Task: estimate the B2GP-PLYP-D3(BJ)//ωB97X-D3(BJ) result for the dissociation of an isolated RuBr(CO)3 molecule into Ru(CO)3 and Br⁻ upon capture of a free electron (remark: not checked against measurements).
Answer: minimum energy thermochemically required for the reaction at 0 K -0.43 eV

Task: estimate the DFT (LDA) result for the antipolar Pbca phase of HfO2 (clamped to the polar phase's (101) plane at +1% biaxial strain, in its own lowest orientation) (remark: not checked against measurements).
Answer: energy relative to the polar orthorhombic Pca2_1 film -15.5 meV per formula unit

Task: estimate the scalar-relativistic LDA result for the Zn–Bi pair (neutral atoms, isolated) (lowest electronic state found, relative to the separate atoms) (remark: not checked against measurements; lacks spin-orbit coupling, which matters here).
Answer: E_int at R = 1.1 Å 129.1 eV, E_int at R = 1.2 Å 81.46 eV, E_int at R = 1.3 Å 51.75 eV, E_int at R = 1.4 Å 33.03 eV, E_int at R = 1.5 Å 21.04 eV and E_int at R = 1.6 Å 13.28 eV

Q: What does transition-state theory on HSE06-D3(BJ)//r2SCAN+rVV10 give for the reaction Ru(EtCp)* + H2 → RuH* + EtCpH on AlN(0001), with NH2 on three in four of the top Al atoms and NH3 on the rest, carrying the product of N-H* + Ru(EtCp)2 → N-Ru(EtCp)* + EtCpH (1.00 nm² cell, gas at 10 Pa) (remark: not checked against measurements; a higher saddle may lie on the way; the polar slab has an unscreened field; the precursor's own reaction is doubtful; the reference surface relaxed to a lower form)?
A: The Arrhenius activation energy of the reaction from the adsorbed state at 250 °C is 1.58 eV, the base-10 logarithm of the unimolecular rate constant from the adsorbed state in s⁻¹ at 250 °C is -5.4, the common logarithm of the rate coefficient for the reverse process (per second) at 250 °C is 8.6 and the log10 of the forward turnover frequency in s⁻¹ at 250 °C, neglecting the reverse reaction is -12.6.

Q: What does DFT (PBEsol) give for lanthana in P-3m1 (A-type structure, in shear on (11-20) along [0001], other stresses relaxed) (remark: not checked against measurements; the indices depend on the axes' setting, which may be turned 180° about c from the usual one)?
A: The engineering shear strain at peak shear stress is 35 %.

Q: What does DFT (r2SCAN) give for the 60 Zn atoms in amorphous In-Zn-O with In:Zn = 1:5 (defect-free, quenched sample 2) (remark: such values missed their lab check; a learned potential made the glass)?
A: The ⁶⁷Zn C_Q magnitude averaged over all sites is 19.3 MHz, the mean zinc-67 quadrupolar coupling magnitude C_Q for the 47 atoms with 4 oxygen nearest neighbours is 19.6 MHz and the mean zinc-67 quadrupolar coupling magnitude C_Q for the 12 atoms with 5 oxygen nearest neighbours is 15.6 MHz.

Task: estimate the HSE06 ΔSCF on r2SCAN+rVV10 geometries result for an F atom (in HF, which has no bond to the surface; bonded to H; accepting an H bond from N, donating an H bond to F) of reacted NF3 (split into N2 (with N from the slab, with no bond to the surface), 2 × F (on Si) and HF (with H from the slab, with no bond to the surface)) on amorphous Si3N4 with 4.3 NH2 and 4.3 NH per nm² (coverage 0.86 per nm²) (remark: not checked against measurements; one small patch, and a learned potential made the glass; the surface is metastable, as it has a lower form; other products may be lower).
Answer: F 1s core-electron binding energy shift (ΔCEBE) relative to F bound to N in an isolated NF3 molecule -4.63 eV

Task: estimate the hybrid DFT (HSE06) result for Cr on Al's site in zinc-blende AlP in F-43m.
Answer: nearest-neighbour distance dNN of Cr (neighbour: P), charge +1 2.34 Å, off-centre displacement of the Cr atom at charge +1 0.06 Å, nearest-neighbour distance dNN of Cr (neighbour: P), charge 0 2.38 Å, off-centre displacement of the Cr atom at charge 0 0.07 Å, nearest-neighbour distance dNN of Cr (neighbour: P), charge -1 2.40 Å and off-centre displacement of the Cr atom at charge -1 0.01 Å

Task: estimate the DFT (r2SCAN) result for a freestanding (100) thin film (t = 1.79 nm) of aluminum in Fm-3m (9 atomic layers, 300 K, current along [001]) (remark: not checked against measurements).
Answer: ballistic-limit G/W (chemical potential shift Δμ = -0.2 eV) 30.9 G₀/nm, ballistic-limit G/W (chemical potential shift Δμ = -0.1 eV) 30.9 G₀/nm, ballistic-limit G/W (chemical potential shift Δμ = +0.1 eV) 33.1 G₀/nm and ballistic-limit G/W (chemical potential shift Δμ = +0.2 eV) 33.9 G₀/nm

Q: What does PBEsol on r2SCAN geometries give for the point defect Ru_{W} in tungsten disilicide in I4/mmm (rich limits set by the pure elements or spontaneous vacancies, ignoring other compounds) (remark: not checked against measurements; may not be converged with the cell's size)?
A: The E_sol(Ru), W-rich, μ_Ru = E_bulk(Ru) is 0.44 eV and the E_sol(Ru), Si-rich, μ_Ru = E_bulk(Ru) is -0.90 eV.

Q: What does DFT (r2SCAN) give for Ir substituting for Al at the coincidence interface of IrAl(110) with Ta-terminated WC-type TaN(0001) (most stable site, one antisite atom per 1.14 nm², matched at 9:16 surface cells, rotated by 5.9°, TaN strained by -0.4% and -4.2%) (remark: an idealized interface, with no sites tried inside the TaN)?
A: The closest Ir-Ta contact of the antisite atom is 2.53 Å, the minimum Ir-Ir interatomic distance measured from the antisite atom is 2.65 Å, the closest Ir-Al contact of the antisite atom is 2.85 Å, the net Bader charge of the antisite Ir is -0.83 e and the Voronoi polyhedron volume, Ir antisite is 15.0 Å³.

Q: What does transition-state theory on optB88-vdW//r2SCAN+rVV10 give for (dimethylamino)trimethylsilane adsorbed on bare (10-10) face of ruthenium (0.92 nm² cell) (remark: not checked against measurements; its electronic state is in doubt; r2SCAN+rVV10's magnetism here may be an artefact)?
A: The Ea(molecular desorption, 250 °C) in the Arrhenius rate law is 1.58 eV, the log10(k_des/s⁻¹) for molecular desorption at 150 °C is 0.2, the log10(k_des/s⁻¹) for molecular desorption at 250 °C is 3.8, the log10(k_des/s⁻¹) for molecular desorption at 350 °C is 6.2 and the log10(k_des/s⁻¹) for molecular desorption at 450 °C is 8.0.